First-principles data

gaseous RuHCl2I(CO)2
functional: ωB97M-V//ωB97X-D3(BJ)
ground-state multiplicity: 1